Simulation summary

We ran PBEsol on a (100) film of Fe₄Pd₄Ni₅ (thickness ≈ 9 Å, indices referred to the ordered cell, Mn substituted for the outermost Fe) and found that its work function φ is 4.53 eV.

When YZr₃Cu₂ (space group P4mm, No. 99) is calculated with r2SCAN+D3(BJ), the volume is 20.0 Å^3/atom.

When a Mo-for-vanadium substitution (Mo(V)) (site 2 of 2) in hexagonal Laves phase ZrV₂ (1-in-24 replacement) is calculated with SOGGA, the electronic DOS in a window of about ±0.4 eV centered on the Fermi energy is 1.611 states/eV per atom.

We ran HSE06 on ScInMnSe3 (space group Cmcm) (remark: not the ground state) and found that its electronic DOS in a window of about ±0.4 eV centered on the Fermi energy is 0.044 states/eV per atom, its spin polarisation of the electronic states near the Fermi level is -68.66 % and its highest spin magnetic moment among all atomic sites is 4.312 μ_B.